According to r2SCAN meta-GGA, Sc$_6$Sn$_2$CO in #225 has a mean Bader basin volume (Sc) of 11.9 Å³, a mean Bader basin volume (Sn) of 39.0 Å³, a mean Bader basin volume (C) of 17.0 Å³ and a mean Bader basin volume (O) of 12.8 Å³.
At the r2SCAN meta-GGA level, Ca2Pd3Sn2 in C2/m shows a states at the Fermi level of 0.36 per eV per atom.
According to r2SCAN+U+rVV10 shifted to the HSE06 gap, MnGe$_2$Br$_6$ in #12 has a refractive index at long wavelengths of 2.29, an electronic permittivity of 5.25, a refractive index at 589 nm of 2.42, a birefringence at long wavelengths of 0.095, a birefringence at 589 nm of 0.116 and a Abbe number of 13.
According to r2SCAN meta-GGA, Cs$_3$TiOF$_5$ in #107 has a r2SCAN gap without the coupling of 4.62 eV.
According to r2SCAN meta-GGA, Hf$_2$CuC in #63 has an interband ε2 (0.5 eV) of 31, an interband ε2 (0.75 eV) of 32, an interband ε2 (1 eV) of 29, an interband ε2 (1.25 eV) of 24, an interband ε2 (1.5 eV) of 22 and an interband ε2 (2 eV) of 15.
At the r2SCAN+U level, Mn(SO$_4$)$_2$ in #146 shows an electron density of states mass of 4.5 m_e, an effective density of conduction states at 300 K of 2.4e+20 per cm³, a distance to the next conduction band of its spin of 0.00 eV, a distance to the conduction bottom of the other spin of 1.76 eV, a hole mass of 29 m_e and a hole density of states mass of 16 m_e.
According to r2SCAN meta-GGA, Li7AuN2 in Cmmm, no. 65 has an energy above hull of 15 meV/atom, a cohesive energy of 2.85 eV/atom, a density of 3.56 g/cm³ and a formation energy with spin-orbit coupling of -0.439 eV/atom.
At the r2SCAN meta-GGA level, Rb2HPO3 in Pnma shows a nearest neighbours (H–P) of 1.44 Å, a nearest neighbours (P–O) of 1.52 Å, a nearest neighbours (Rb–O) of 2.82 Å and a nearest neighbours (Rb–H) of 2.97 Å.
According to r2SCAN meta-GGA, Rb$_2$Dy$_4$Cu$_4$S$_9$ in #12 has a volume of 21.6 Å³ per atom.
At the r2SCAN+rVV10 level, Li$_2$ZrI$_6$ in #148 shows an electron effective mass of 2.40 electron masses.
At the r2SCAN meta-GGA level, MgNpO$_4$ in #65 shows a sizes of spin moments (with spin-orbit coupling, Np) of 0.85 μB.
At the r2SCAN+rVV10 level, C$_{14}$H$_{16}$N$_6$NiO$_4$S$_2$ in #2 shows an elastic constant (C11) of 26.3 GPa, an elastic constant (C12) of 12.1 GPa, an elastic constant (C13) of 7.6 GPa, an elastic constant (C22) of 18.5 GPa, an elastic constant (C23) of 9.2 GPa and an elastic constant (C33) of 42.8 GPa.
According to r2SCAN meta-GGA, Y$_2$Ni$_2$Sn in #71 has a volume of 19.8 Å³ per atom.
At the r2SCAN meta-GGA level, ScRu$_2$Ga in #225 shows a mean Bader basin volume (Sc) of 9.3 Å³, a mean Bader basin volume (Ru) of 18.6 Å³ and a mean Bader basin volume (Ga) of 12.7 Å³.
At the r2SCAN meta-GGA level, Cu$_3$Ag in #11 shows a resistivity times mean free path along worst axis of 8.17 ×10⁻¹⁶ Ω m².
At the r2SCAN meta-GGA level, FeNiPt3 in C2/c shows a formation energy of -0.23 eV per atom.